Within r2SCAN, BaCo4P4Sc (No. 123) is found to have a site-projected magnetic moment of Sc of 0.07 μB and a site-projected magnetic moment of Co of 0.65 μB.

Ni9VZr2 (No. 123) was studied in r2SCAN, where its site-projected magnetic moment of V equals 1.14 μB.

La2MnSi (No. 38) was studied in r2SCAN, where its site-projected magnetic moment of Mn equals 3.87 μB.

IrO7Sr3Ti (No. 107) was studied in r2SCAN, where its site-projected magnetic moment of Ir equals 0.46 μB.

Within r2SCAN, Au3Ti2Zr3 (No. 193) is found to have a site-projected magnetic moment of Zr of 0.18 μB, a site-projected magnetic moment of Ti of 0.29 μB and a site-projected magnetic moment of Au of 0.04 μB.

Within r2SCAN, BiScRuO6 (P-31c) is found to have a site-projected magnetic moment of Bi of -0.04 μB, a site-projected magnetic moment of Ru of 1.31 μB and a site-projected magnetic moment of O of 0.06 μB.

F8Na6Ni (No. 225) was studied in r2SCAN+U, where its site-projected magnetic moment of Ni equals 1.74 μB.

Within r2SCAN, Ti2AuIn (P4/mmm) is found to have a site-projected magnetic moment of Ti of 0.90 μB and a site-projected magnetic moment of Au of 0.04 μB.

Within r2SCAN, Co3Ir (No. 62) is found to have a site-projected magnetic moment of Ir of 0.56 μB.

CoCuLa2O6 (No. 14) was studied in r2SCAN+U, where its site-projected magnetic moment of Cu equals -0.87 μB and its site-projected magnetic moment of Co equals 2.79 μB.

Within r2SCAN, Sc6Si2C (Fm-3m) is found to have a site-projected magnetic moment of Sc of 0.13 μB and a site-projected magnetic moment of C of -0.06 μB.

KNp2Cl8 (P-1) was studied in r2SCAN+U, where its site-projected magnetic moment of Np equals 3.33 μB.

Cs2PuCl4 (I4/mmm) was studied in r2SCAN+rVV10, where its site-projected magnetic moment of Pu equals 5.32 μB.

NaO2 (Pbca) was studied in r2SCAN, where its site-projected magnetic moment of O equals 0.33 μB.

F7PuRb3 (No. 8) was studied in r2SCAN, where its site-projected magnetic moment of Pu equals 3.53 μB.

Cl5KPu (No. 15) was studied in r2SCAN+rVV10, where its site-projected magnetic moment of Pu equals 3.83 μB.